Computed values

- a shorted capacitor of polar (Pca21) Hf0.5Zr0.5O2 (001) between Mo(110) electrodes, 8 cation planes thick, ordered alloy, bcc Mo strained to fit the film, abrupt single-domain model, polarization counted from cubic fluorite, with 1/2 F added for each outermost cation at its top interface, at the top electrode: TASK on r2SCAN+rVV10 geometries (remark: the same calculation in r2SCAN+rVV10 missed its lab check; includes any change in the interface's bonding) electron barrier change ΔΦ_n upon polarization switching (away from the electrode minus toward it) -0.53 eV